First-principles data

Formula & Space group & Case & Method & Remark & Result \\
\hline
cubic Ba$_2$CaTeO$_6$(111) surface & Fm-3m & outermost layer half a plane of Ca, subsurface Ba, from the bulk band edges & DFT-r2SCAN & - & electron affinity χ -0.7 eV \\
monoclinic strontium palladium iridium oxide (Sr$_3$PdIrO$_6$) & C2/c & (010)-oriented surface, outermost layer Sr$_2$O$_2$, subsurface Sr & DFT-r2SCAN & - & outward relaxation of surface Sr atoms relative to the slab center -0.16 Å; outward relaxation of surface O atoms relative to the slab center -0.01 Å \\
2H-MoS2 & P63/mmc & Zr on Mo's site & r2SCAN+rVV10 with HSE06 band edges & - & (0/-1) acceptor level above the valence band 0.35 eV; (0/-1) acceptor level below the conduction band 1.13 eV; (-1/-2) double acceptor level above the valence band 0.77 eV; (-1/-2) double acceptor level below the conduction band 0.70 eV \\
cubic carbon (C) & Fd-3m & Ga–vacancy pair moving on the C sublattice, diamond-cubic, doubly negative, unpaired electrons: 1 & DFT-r2SCAN & r2SCAN's barrier changed by -0.39 eV from the smaller supercell to the larger, so it may not be converged in the cell's size & migration barrier for 3D percolation 8.17 eV; highest TS energy among impurity hops 8.17 eV \\